DFT results

harmonic transition-state theory on rev-vdW-DF2 run on the reaction Ni(CO)4* → Ni(CO)3* + CO* on Ni-terminated δ-Ni2Si(100) (axes b < a < c) precovered with 2.9 N(CH3)2 per nm², 1.05 nm² cell (remark: this method missed its lab check on clean surfaces' barriers; the layer rearranges into a higher form than its reference, and a lower one may exist; the saddle is mainly another motion than the bond's breaking; may be too fast, as any rise to the separated fragments isn't counted) finished: log10 of the reactive sticking probability at 300 °C, assuming no blocking by the layer = 0.0
harmonic transition-state theory on r²SCAN+rVV10//rev-vdW-DF2 run on the reaction SiH2I2* → SiHI2* + H* on Si-terminated PtSi(011) (axes b < a < c) precovered with 17.7 Pt per nm², 1.58 nm² cell (remark: the same calculation in rev-vdW-DF2 missed its lab check on clean surfaces' barriers; the saddle is mainly another motion than the bond's breaking) finished: reactive sticking coefficient at 300 °C (log10) = 0.0
harmonic transition-state theory on RPBE//rev-vdW-DF2 run on reaction Ru(CH3)Cp(CO)2* → Ru(cyclo[CCHCHCHCH])(CH3)(CO)2* + H* on Ru(0001) precovered with 7.5 CO per nm², slab area 1.59 × 10⁻¹⁴ cm² per cell (remark: may be too fast, as any rise to the separated fragments isn't counted) finished: log10 of the reactive sticking probability at 300 °C, assuming no blocking by the layer = -26.6
harmonic transition-state theory on optB88-vdW//rev-vdW-DF2 run on surface reaction SiH4* → SiH3* + H* over NiSi(111) (Ni/Si termination) at a Me-amd coverage of 1.9 per nm², 1.54 nm² cell, Me-amd: N,N'-dimethylacetamidinate (remark: the same calculation in rev-vdW-DF2 missed its lab check on clean surfaces' barriers; the search may have missed a lower arrangement of the layer) finished: log10 of the reactive sticking probability at 300 °C, assuming no blocking by the layer = -4.7
harmonic transition-state theory on RPBE//rev-vdW-DF2 run on the reaction HCOOH* → HCO* + OH* on Ir(111) precovered with 1.9 (Cp) per nm², 1.61 nm² cell (remark: the layer has a lower arrangement that the search missed; any barrier to entering the layer is left out) finished: log10 of the reactive sticking probability at 300 °C, assuming no blocking by the layer = -11.5
harmonic transition-state theory on r²SCAN+rVV10//rev-vdW-DF2 run on reaction Rh(EtCp)(cod)* → Rh(cod)* + (EtCp)* on Rh(111) precovered with 5.7 NH per nm², 1.57 nm² cell, cod: 1,5-cyclooctadiene (remark: the same calculation in rev-vdW-DF2 missed its lab check on clean surfaces' barriers; any barrier to entering the layer is left out; the saddle is mainly another motion than the bond's breaking; the slab's lower magnetic state isn't used; may be too fast, as any rise to the separated fragments isn't counted) finished: log10 of the reactive sticking probability at 300 °C, assuming no blocking by the layer = -2.9
harmonic transition-state theory on RPBE//rev-vdW-DF2 run on reaction Ni(acac)2* → Ni(acac)* + acac* on Al/Ni-terminated NiAl(110) precovered with 1.8 CH3CH(CH2)CH3 per nm², 1.64 nm² cell, acac: acetylacetonate (remark: the barrier may be far too high, as the top wasn't joined to the reactant; no saddle, as the path falls straight to the products; may be too fast, as any rise to the separated fragments isn't counted) finished: log10 of the reactive sticking probability at 300 °C, assuming no blocking by the layer = -16.2
harmonic transition-state theory on rev-vdW-DF2 run on SiHCl3* → SiCl3* + H* on the Si-terminated tetragonal MoSi2(112) surface with 8.1 CO/nm² preadsorbed, slab area 1.24 × 10⁻¹⁴ cm² per cell (remark: this method missed its lab check on clean surfaces' barriers; the layer has a lower arrangement that the search missed; the surface itself rearranges; counts from the reactant's rearranged layer; the top may be too high, as its layer is in a higher form than the reactant's; may include a further rebuilding of the surface; any barrier to entering the layer is left out; only an estimate, as no saddle converged; may be too fast, as any rise to the separated fragments isn't counted) finished: log10 of the reactive sticking probability at 300 °C, assuming no blocking by the layer = -6.4
harmonic transition-state theory on rev-vdW-DF2 run on Cl transfer to the surface (AlCl3* → AlCl2* + Cl*) on the Al-terminated Al3Ti(110) slab with a preadsorbed Ti layer of 17.9 atoms nm⁻², slab area 1.4 × 10⁻¹⁴ cm² per cell (remark: this method missed its lab check on clean surfaces' barriers; the surface itself rearranges; the program warned about an electronic state; may be too fast, as any rise to the separated fragments isn't counted) finished: reactive sticking coefficient at 300 °C (log10) = 0.0
harmonic transition-state theory on rev-vdW-DF2 run on SiH3CH3(ads) → SiH2CH3(ads) + H(ads) on Si-terminated NbSi2(10-12), CH3-precovered at 7.8 nm⁻², slab area 1.53 × 10⁻¹⁴ cm² per cell (remark: this method missed its lab check on clean surfaces' barriers; the barrier may be far too high, as the path may not begin at the reactant's lowest pose; the surface itself rearranges; the layer rearranges into a higher form than its reference, and a lower one may exist; may include a further rebuilding of the surface; any barrier to entering the layer is left out) finished: log10 of the reactive sticking probability at 300 °C, assuming no blocking by the layer = -5.1
harmonic transition-state theory on rev-vdW-DF2 run on SiH3CH3* → SiH2CH3* + H* on Ru/Si-terminated CsCl-type RuSi(110) with 13.4 O/nm² preadsorbed, slab area 0.97 × 10⁻¹⁴ cm² per cell (remark: this method missed its lab check on clean surfaces' barriers; the layer has a lower arrangement that the search missed; the surface itself rearranges; counts from the reactant's rearranged layer; the top may be too high, as its layer is in a higher form than the reactant's; may include a further rebuilding of the surface; the barrier may be too low, as DFT didn't follow the whole path) finished: log10 of the reactive sticking probability at 300 °C, assuming no blocking by the layer = -14.1
harmonic transition-state theory on optB88-vdW//rev-vdW-DF2 run on the reaction MoOCl4* → MoOCl3* + Cl* on Mo(321) precovered with 5.4 Si per nm², 1.11 nm² cell (remark: the same calculation in rev-vdW-DF2 missed its lab check on clean surfaces' barriers; may be too fast, as any rise to the separated fragments isn't counted; further bonds break past the saddle) finished: reactive sticking coefficient at 300 °C (log10) = 0.0